{"formula": "Li3BaCd2", "sg": "P6/mmm, #191", "case": "wavelength: 555, thickness: 10", "xc": "PBEsol, for the best-conducting or the mean polarisation", "energy ħω_pl of the lowest plasma resonance (highest-conductivity or mean polarisation) [eV]": 4.09}
{"formula": "NaLiIn5", "sg": "P4/mmm, #123", "xc": "r2SCAN, for the best-conducting or the mean polarisation", "energy ħω_pl of the lowest plasma resonance (highest-conductivity or mean polarisation) [eV]": 11.22}
{"formula": "Cs2Cu3Se3", "sg": "Cm, #8", "xc": "r2SCAN+rVV10, for the best-conducting or the mean polarisation", "energy ħω_pl of the lowest plasma resonance (highest-conductivity or mean polarisation) [eV]": 1.45}
{"formula": "Rh4AgIn24Sn4", "sg": "P4/m, #83", "case": "wavelength: 633, thickness: 10", "xc": "r2SCAN, for the best-conducting or the mean polarisation", "energy ħω_pl of the lowest plasma resonance (highest-conductivity or mean polarisation) [eV]": 12.16}
{"formula": "Mg2PtCd", "sg": "Fm-3m, #225", "case": "wavelength: 633, thickness: 10", "xc": "PBEsol, for the best-conducting or the mean polarisation", "energy ħω_pl of the lowest plasma resonance (highest-conductivity or mean polarisation) [eV]": 12.59}
{"formula": "SrPdGa3", "sg": "Cmcm, #63", "xc": "r2SCAN, for the best-conducting or the mean polarisation", "energy ħω_pl of the lowest plasma resonance (highest-conductivity or mean polarisation) [eV]": 12.49}
{"formula": "SrCaCu2", "sg": "P63mc, #186", "xc": "r2SCAN, for the best-conducting or the mean polarisation", "energy ħω_pl of the lowest plasma resonance (highest-conductivity or mean polarisation) [eV]": 7.98}
{"formula": "CaRh2Si2", "sg": "I4/mmm, #139", "xc": "r2SCAN+rVV10, for the best-conducting or the mean polarisation", "energy ħω_pl of the lowest plasma resonance (highest-conductivity or mean polarisation) [eV]": 15.54}